Simulation summary

Compound	Space group	Case	Theory	Remark	Result
wurtzite AlN	P63mc	Na on Al's site, net spin 2 μB at charge +2 and 3 μB at charge +1	r2SCAN	the spin is unsure; may be a broken-symmetry spin state; one charge would lose its carrier to a band; this method missed its lab check	double donor level (2+/1+) above E<sub>v</sub> -0.48 eV; double donor level (2+/1+) below E<sub>c</sub> 5.39 eV
antipolar o-Hf<sub>0.75</sub>Zr<sub>0.25</sub>O<sub>2</sub> (Pbca) with Ti substituted at 6.25% of the cation sites	-	zero pressure, one Hf<sub>23</sub>Zr<sub>7</sub>Ti<sub>2</sub>O<sub>64</sub> SQS	LDA	not checked against measurements	energy relative to the polar o-phase (Pca2_1) -16.1 meV per formula unit
a free-standing (101) film of 6 cation layers cut from tetragonal (P42/nmc) ZrO2	-	indexed on a 3.6 × 3.6 × 5.2 Å cell, with 2 H2O taken up on each face, doped with 2 Al for Zr and 1 O vacancy per 45 Å² cell, dopants in the outermost cation layer	LDA on r2SCAN+rVV10 geometries	not checked against measurements; includes a lasting rearrangement of the host; sensitive to the arrangement of H	Δ(E<sub>vac</sub>,near − E<sub>vac</sub>,far) on doping (faces near to and far from the dopants) 0.27 eV
amorphous InGaZnO4 of low density (5.53 g/cm³)	-	O atom (neighbours Ga at 1.83 Å (which has 4 O), Ga at 1.86 Å (4 O), In at 2.25 Å (6 O)), defect-free, quenched sample 5, 1 eV broadening, energy scale calibrated to ZnO's measured peak	r2SCAN with a full core hole	not checked against measurements; a learned potential made the glass	σ<sub>peak</sub> (O K-edge absorption, 1st of 4 peaks) 1.12 Mb; O K-edge XAS peak cross-section (peak 2 of 4) 0.85 Mb; σ<sub>peak</sub> (O K-edge XAS, peak 3 of 4) 0.48 Mb; cross section at the 4th of 4 maxima in the O K-edge XANES 0.41 Mb
alpha-cristobalite SiO<sub>2</sub> (101) surface carrying 4.9 × 10¹⁴ single silanols/cm²	-	band of the bend of OH bonded to Hf and Si (one mode per cell) at the reacting site after the step O-H* + HfI4 → O-HfI3* + HI, cell covering 1.6 square nanometres	HSE06-D3(BJ)	such values missed their lab check in r2SCAN+rVV10; the product may have lower forms	harmonic frequency 1146 cm^-1
dissociation of [As(C<sub>6</sub>H<sub>4</sub>O<sub>2</sub>)(OH)<sub>4</sub>]⁻ in water into [AsO<sub>3</sub>(C<sub>6</sub>H<sub>5</sub>O<sub>2</sub>)]²⁻, H<sub>2</sub>O and H⁺	-	ligand, in any protonation state: catecholate	PBE0-D3(BJ)/SMD//B3LYP-D4 with no outer waters and a literature proton hydration energy	the same calculation in ωB97M-V/SMD missed its lab check; the method's mean absolute error on like measurements is 4.1 log units	−log K<sub>a</sub> at 25 °C 13.2
gas-phase ligand-exchange reaction MoO<sub>2</sub>Br<sub>2</sub> + TiCl<sub>4</sub> → MoO<sub>2</sub>BrCl + TiBrCl<sub>3</sub>	-	-	transition-state theory with Eckart tunneling on r2SCAN-D4//ωB97X-D3(BJ)	not checked against measurements; a lower saddle may exist	log10 k at 100 °C (high-pressure limit, k in cm³ molecule⁻¹ s⁻¹) -20.0; log10 k at 200 °C (high-pressure limit, k in cm³ molecule⁻¹ s⁻¹) -19.1; log10 k at 300 °C (high-pressure limit, k in cm³ molecule⁻¹ s⁻¹) -18.5; log10 k at 400 °C (high-pressure limit, k in cm³ molecule⁻¹ s⁻¹) -18.0
Si<sub>3</sub>H<sub>8</sub>* + Br* → SiH<sub>3</sub>SiH<sub>2</sub>SiH<sub>2</sub>* + HBr* step on Si-terminated MoSi<sub>2</sub>(112) (tetragonal phase) at 6.5 nm⁻² Br precoverage	-	1.24 nm² of surface per periodic cell	r2SCAN+rVV10//rev-vdW-DF2	the same calculation in rev-vdW-DF2 missed its lab check on clean surfaces' barriers; the layer has a lower arrangement that the search missed; the barrier may be too high, as the path starts above the reactants' lowest state; the surface itself rearranges; the layer rearranges into a higher form than its reference, and a lower one may exist	transition-state destabilization relative to the clean surface, both energies referenced to the gas (positive = less stable) 1.66 eV
monoclinic HfO<sub>2</sub>(-111), starting from the bare surface, with 2 Cl put in place of O at 5.3 per nm²	-	recoil ejection of HfCl3 from the surface, whole HfCl<sub>3</sub> group kicked along the outward surface normal, 3 Hf–Cl bonds to the surface, group's Hf atom 1.59 Å below the topmost atom, 1.31 nm² cell, 0 K	r2SCAN	on a coarse k-mesh that may miss the band edges	calculated VBM–CBM gap of the slab before the recoil kick 3.77 eV
a-HfO<sub>2</sub>/a-InGa<sub>3</sub>Zn<sub>2</sub>O<sub>8</sub> stack	-	In atom (bonded to 5 O at 2.05 to 2.26 Å; 2.3 Å from the defect's centre; 1.3 Å into the amorphous InGa3Zn2O8 from the interface) at an O vacancy with added 2 F (charge 0; 0.3 Å into the amorphous HfO2 from the interface) in a stack	r2SCAN ΔSCF on HSE06 geometries	atoms' shifts narrowly missed their lab check; one small model of the interface	In 3d CLS vs. the same atom with the defect absent 0.18 eV
reaction Zr(CH3)2Cp2* + H* → Zr(CH3)2(Cp)* + CpH* on Si-terminated ZrSi2(021) (axes c < a < b)	-	-	harmonic transition-state theory on rev-vdW-DF2	this method missed its lab check on barriers; the saddle is only one stage's, and another may be higher; a much lower path may exist; DFT didn't follow the whole path	log10(k<sub>f</sub>/s⁻¹) at 200 °C, per site at unit coverages -11.9; log10(k<sub>f</sub>/s⁻¹) at 300 °C, per site at unit coverages -7.5; log10(k<sub>f</sub>/s⁻¹) at 400 °C, per site at unit coverages -4.4; log10 of the reverse rate constant in s⁻¹ at 300 °C, per site at unit coverages -9.2
orthorhombic rhodium monosilicide (RhSi)	Pnma, no. 62	interstitial phosphorus (P<sub>i</sub>), another low-energy configuration, substitutional P on the Si sublattice with the ejected Si left off-lattice, P with 6 Rh and 2 Si neighbors and 0.07 Å from the closest Si site of the perfect crystal	r2SCAN	-	d<sub>min</sub>(P-Rh) 2.34 Å; d<sub>min</sub>(P-Si) 2.60 Å
an α-In2Se3-type monolayer of AlGaS2Se (S-Al-Se-Ga-S from the bottom)	-	relaxed from a polar start, fourfold metal below and sixfold above	r2SCAN+rVV10	not checked against measurements; another form is lower than the polar one	valence-band maximum (VBM) aligned to the vacuum above the slab (at a fraction 0.08 of the Γ→M line) -6.491 eV; CB edge position (M point) vs. top vacuum level -5.171 eV
gaseous NbCl4(OtBu)⁺	-	doublet, cation of: (tert-butoxo)tetrachloroniobium	ωB97X-D3(BJ)	the ion is at best metastable	widest Cl–Nb–O angle 106 deg
(2×2) reconstruction of clean GaAs(111)B	-	reaction Si2H6(g) → SiH3* + SiH3* (dissociative adsorption) at two atoms of one trimer (bare As and bare As), cell cross-section 1.66 nm² parallel to the surface	HSE06-D3(BJ)//r2SCAN+rVV10	r2SCAN+rVV10 missed its lab check on barriers	transition-state energy relative to the adsorbed state 2.00 eV; transition state energy with respect to the isolated reactants 1.38 eV; reverse barrier 2.12 eV; overall activation energy, largest rise from any state to a later one 2.00 eV
amorphous oxide with a metal composition of In:Ga:Zn = 3:1:1	-	O atom (bonded to 4 In; 3.19 Å from the defect) at an O vacancy (charge 0; the missing O was bonded to 2 In, 1 Ga and 1 Zn; nearest metals Ga at 1.4 Å, In at 2.0 Å, In at 2.2 Å, Zn at 2.6 Å and Ga at 3.2 Å)	r2SCAN	such values missed their lab check; a learned potential made the glass; it may ionize in a larger cell	C_Q (e²qQ/h) of ¹⁷O -2.45 MHz; asymmetry η<sub>Q</sub> of the quadrupole coupling tensor 0.35
gas-phase silylation NbH3Cp2 + SiH4 → NbH3(SiH3)Cp + CpH	-	-	PW6B95-D3(BJ)//ωB97X-D3(BJ)	not checked against measurements	reaction enthalpy ΔH<sub>r</sub> (298 K) 279.1 kJ/mol
bare Cu(111)	-	reaction W(CO)5* → W(CO)4* + CO* (further dissociation; following W(CO)6 → W(CO)5* + CO*; the grafted W is bonded to four Cu of the surface), 0.88 nm² cell	rev-vdW-DF2//r2SCAN+rVV10	not checked against measurements	activation energy barrier (E<sub>a</sub>) 0.78 eV; reverse barrier 0.24 eV
amorphous oxide with a metal composition of In:Ga:Zn = 4:1:1	-	In atom (with a share of the trapped electrons; neighbours O at 2.18, 2.21, 2.21, 2.25 and 2.36 Å; nearest metal In at 2.89 Å; 3.93 Å from the defect) at interstitial H (charge -1; as a hydroxyl; nearest metals In at 2.6 Å, In at 2.7 Å, In at 2.8 Å, Zn at 3.2 Å and In at 3.2 Å)	r2SCAN	not checked against measurements; a learned potential made the glass; it may ionize in a larger cell; metals trap two of the electrons, and in HSE06 such forms are almost never as stable as charge +1; without the cell's charged background, about 0.2 eV higher per unit of positive charge; with the core hole its sign may differ	In 1s binding energy shift in the initial-state approximation, relative to the In mean in the pristine film 0.47 eV; change in the atom's initial-state In 1s binding energy on introducing the defect 0.29 eV
bixbyite diindium trioxide	-	oxygen–tungsten complex (O<sub>i</sub>–W<sub>In</sub>), charge +1, C1 symmetry, local vibrational mode: the highest of 5, mainly a stretch of W-O	PBEsol at r2SCAN's lattice	its lab check passed, but had no case like this	harmonic vibrational frequency 828 cm^-1
decomposition of CH<sub>2</sub>CHCCH* into CH<sub>2</sub>CHCC* and H* over Si/Ti-terminated TiSi<sub>2</sub>(131) in the C54 phase (lattice constants ordered a < b < c)	-	-	optB88-vdW//rev-vdW-DF2	the same calculation in rev-vdW-DF2 missed its lab check	E<sub>a</sub> from the adsorbed reactant 1.12 eV; E<sub>a</sub>,app (from the gas-phase reactant) -2.31 eV
the gas-phase ligand exchange TaH3Br2 + SiH4 → TaH4Br + SiH3Br	-	-	ωB97M-V//ωB97X-D3(BJ)	-	Eckart tunnelling correction κ for the highest-energy TS at 100 °C 1; Eckart tunnelling correction κ for the highest-energy TS at 200 °C 1; Eckart tunnelling correction κ for the highest-energy TS at 300 °C 1; Eckart tunnelling correction κ for the highest-energy TS at 400 °C 1
sapphire (aluminum(III) oxide)	-	yttrium–carbon complex (Y<sub>Al</sub>–C<sub>Al</sub>), q = -1, point group C1	HSE06 at r2SCAN's lattice	the structure may be metastable in r2SCAN	average C–O bond length over 2 bonds to the defect C 1.462 Å
diamond cubic Si	Fd-3m	Bi on Si's site next to Te on Si's site, in its lowest form at each charge	HSE06	a charge isn't stable at this strain	strain-induced change in formation energy of the defect in charge state 0, most favourable orientation, (001) biaxial strain of +2% -458 meV
amorphous oxide with a metal composition of In:Ga:Zn = 1:1:2	-	O atom (bonded to 1 In, 1 Ga and 2 Zn at 1.87 to 2.31 Å), defect-free, melt-quenched sample 8	LAK on r2SCAN geometries	such values missed their lab check; a learned potential made the glass	C_Q (e²qQ/h) of ¹⁷O 3.31 MHz
substrate-free GeO<sub>2</sub> film (tetragonal rutile, P42/mnm) with (110) orientation and 6 layers of cations	-	2 × 1 lateral supercell, no passivation, Sc_Ge ×2 and V_O ×1 per 36 Å² cell, dopants in the mid-slab layers	LDA on r2SCAN+rVV10 geometries	not checked against measurements	solution energy (taking up bixbyite Sc2O3 and giving off rutile GeO2) 1.572 eV per Sc; magnitude of the doping-induced change in the vacuum-level step 0.66 eV
transition state of the gas-phase ligand exchange Co(acac)2 + AlH(CH3)2 → CoH(acac) + Al(acac)(CH3)2	-	quartet path, step 1 of 2; acac: acetylacetonate	ωB97X-D3(BJ)	-	Co–O distance (bond broken in the reaction) 1.99 Å; MBO(Co–O) for the bond broken during the reaction 0.77; Al–H distance (bond broken in the reaction) 1.62 Å; MBO(Al–H) for the bond broken during the reaction 0.91; Co–H distance (bond formed in the reaction) 2.74 Å; bond order (Mayer) of the Co–H bond formed on going from reactants to products 0.05
vanadium adatom on tungsten (100)	-	-	transition-state theory on PBEsol with r2SCAN+rVV10's prefactor	the same calculation in r2SCAN+rVV10 missed its lab check on barriers	adatom hop rate per path along the second-easiest diffusion direction at 25 °C 2e-21 s⁻¹; adatom hop rate per path along the second-easiest diffusion direction at 100 °C 1.2e-14 s⁻¹; adatom hop rate per path along the second-easiest diffusion direction at 250 °C 6.7e-07 s⁻¹; adatom hop rate per path along the second-easiest diffusion direction at 400 °C 0.013 s⁻¹
ordered Hf<sub>0.5</sub>Zr<sub>0.5</sub>O<sub>2</sub>	Pc, no. 7	yttrium–aluminum complex (Y<sub>Zr</sub>–Al<sub>Zr</sub>), polar orthorhombic phase, Hf and Zr in alternate (001) planes, charge -1, spin 1/2, about C1 symmetry, nucleus: Zr with 7 O at 2.06 to 2.25 Å, 3.6 Å from the atom with the most spin	HSE06	this charge is never the stable one; the isotropic part lacks core polarization	b(⁹¹Zr) (axial hf coupling, A∥ = a + 2b) -0.28 MHz
amorphous In-Ga-Zn oxide (In:Ga:Zn = 3:2:1)	-	O atom (neighbours Ga at 1.93 Å (which has 4 O), In at 2.04 Å (4 O), In at 2.22 Å (5 O), Zn at 2.23 Å (5 O); 2.28 Å from the defect) at an O vacancy holding one H (charge -1; as H on metal; the missing O was bonded to 1 In, 2 Ga and 1 Zn; nearest metals Ga at 1.8 Å, Ga at 2.2 Å, In at 2.5 Å, Ga at 3.0 Å and Zn at 3.2 Å)	LAK on r2SCAN geometries	such values missed their lab check; a learned potential made the glass; it may ionize in a larger cell; metals trap two of the electrons, and in HSE06 such forms are almost never as stable as charge +1; includes a lasting rearrangement of the glass	C_Q (e²qQ/h) of ¹⁷O 3.19 MHz; asymmetry η<sub>Q</sub> of the quadrupole coupling tensor 0.69
HfSiO4	I41/amd	S migration by the vacancy mechanism, path: the lowest for long-range travel, on O's site, paired with a vacancy of O, charge 0	DD-r2SCAN	not checked against measurements	diffusion barrier 4.36 eV; pressure derivative of the migration barrier, dE_m/dP 3.5 Å3; strain derivative of the migration barrier for biaxial strain in the (001) plane (tensile positive) -162 meV/%; smallest signed change in migration barrier per unit tensile strain over all orientations, uniaxial stress along [100] -267 meV/%; highest change in migration barrier per unit tensile strain over all orientations, uniaxial stress along [100] 114 meV/%
Ir(CH<sub>2</sub>CHCH<sub>2</sub>)(CO)<sub>3</sub>* → Ir(CH<sub>2</sub>CHCH)(CO)<sub>3</sub>* + H* on Ir(111) precovered with 5.6 NH/nm²	-	1.61 nm² of surface per periodic cell	harmonic transition-state theory on rev-vdW-DF2	this method missed its lab check on clean surfaces' barriers; a bond is so stretched that an adsorbate may be little more than its pieces; a ligand is bound by another atom than usual; the layer rearranges into a higher form than its reference, and a lower one may exist; an adsorbed state may be short-lived; the layer has a lower arrangement that the search missed; the barrier may be far too high, as the path may not begin at the reactant's lowest pose; the search may have missed a lower arrangement of the layer; may be too fast, as any rise to the separated fragments isn't counted	log10 of the rate constant of the forward reaction in s⁻¹ at 200 °C 7.2; log10 of the rate constant of the forward reaction in s⁻¹ at 300 °C 8.3; log10 of the rate constant of the forward reaction in s⁻¹ at 400 °C 9.0